Compound, Symmetry, Case, Method, Remark, Result
monoclinic ZnMgSSe, "Cm, No. 8", "Li on the Zn site (site 1 of 3), 1-in-9 replacement", r2SCAN+rVV10, doubtful, total spin magnetic moment of the cell 0.250 μB; largest on-site spin moment 0.031 μB
MgZn7S4Se4, P1, "neutral Zn vacancy (site 4 of 7), 32-atom cell", r2SCAN, "doubtful: the moment doesn't fit the electron count, so bands are partly filled on this k-mesh", total spin magnetic moment of the cell 0.986 μB; largest on-site spin moment 0.319 μB
Rb5CoTeO2, P4/mmm, "Ba substituting for Rb (10-fold site), 1 in 20", PBEsol, "doubtful: the moment doesn't fit the electron count, so bands are partly filled on this k-mesh", total spin magnetic moment of the cell 7.25 μB; largest on-site spin moment 1.662 μB
trigonal Zn2MgS3, "P31m, No. 157", "As on the S site (next to 4 Zn), 1-in-18 replacement", DSH, -, total spin magnetic moment of the cell 1 μB; largest on-site spin moment 0.307 μB
monoclinic Tl3Cs2Br5, "C2/m, No. 12", "Zn on the Tl site (6-fold site), 1-in-9 replacement", r2SCAN, -, total spin magnetic moment of the cell 1 μB; largest on-site spin moment 0.139 μB
VInO4-III, -, "Zn on the vanadium site, 1-in-6 replacement", PBEsol, -, total spin magnetic moment of the cell 3 μB; largest on-site spin moment 0.800 μB
oxide argyrodite Li6PO5Br, -, "neutral P monovacancy, 52-site supercell", PBEsol, -, total spin magnetic moment of the cell 5 μB; largest on-site spin moment 1.100 μB
monoclinic ZnCu2O4, "C2/c, No. 15", "neutral Cu-on-Zn antisite, 28-site supercell", r2SCAN, -, total spin magnetic moment of the cell 1 μB; largest on-site spin moment 0.628 μB
FeB2O4, C2/c, "neutral O vacancy (3-fold site), 28-atom cell", r2SCAN, not the ground state, total spin magnetic moment of the cell 16 μB; largest on-site spin moment 3.643 μB
hexagonal Ca3AsP2, "P-62m, No. 189", "neutral interstitial N atom, 36-site supercell", LDA, "doubtful: the moment doesn't fit the electron count, so bands are partly filled on this k-mesh", total spin magnetic moment of the cell 0.719 μB; largest on-site spin moment 0.231 μB
2H-CuYO2, "P6_3/mmc, No. 194", "Ti on the Y site, 1-in-8 replacement", r2SCAN+D3(BJ)-ATM, -, total spin magnetic moment of the cell 1 μB; largest on-site spin moment 0.789 μB
monoclinic CdK2Cl4, "C2/m, No. 12", "Se on the Cl site (next to 2 Cd), 1-in-16 replacement", PBEsol, -, total spin magnetic moment of the cell 1 μB; largest on-site spin moment 0.583 μB
wolframite-type TaScO4, -, "Se on the Ta site, 1-in-4 replacement", r2SCAN, -, total spin magnetic moment of the cell 1 μB; largest on-site spin moment 0.151 μB
La2Y3LuO9, P3m1, "neutral Y vacancy (site 3 of 3), 45-atom cell", r2SCAN, -, total spin magnetic moment of the cell 3 μB; largest on-site spin moment 0.259 μB
cubic MnK4Cl6, "Im-3m, No. 229", "neutral Cl monovacancy, 44-site supercell", r2SCAN+rVV10, -, total spin magnetic moment of the cell 19 μB; largest on-site spin moment 4.565 μB
K2NiF4-type Ca2SiO4, "I4/mmm, No. 139", "W on the Si site, 1-in-5 replacement", PBEsol, -, total spin magnetic moment of the cell 2 μB